We ran DD-r²SCAN on B on Si's site next to C on Si's site in 4H-SiC (space group P63mc) (in its lowest form at each charge) (remark: not checked against measurements) and found that its minimum principal component of the elastic dipole tensor, charge state +1, Fermi level at the valence band maximum (positive for expansion) is -26.3 eV, its middle eigenvalue of the elastic dipole tensor, charge state +1, E_F at the valence band maximum (positive for lattice expansion) is -20.4 eV and its P_max(q = +1, E_F = E_VBM), largest eigenvalue of the elastic dipole tensor (positive = expansion) is -8.6 eV.